{"compound": "a single Ru adatom on W(110) with Zr in a quarter of its top layer", "method": "r2SCAN+rVV10", "remark": "this method missed its lab check on metal adatoms; the added element's arrangement is assumed", "adatom adsorption energy E_ads (gas-phase atom as zero, negative if bound) [eV]": -6.714}